Simulation summary

1. ferroelectric orthorhombic hafnium(IV) oxide, N–Y defect pair (N_O–Y_Hf), charge +1, at a 3-fold site of O, C1 symmetry: PBEsol at r2SCAN's lattice N–O bond length at the defect 1.371 Å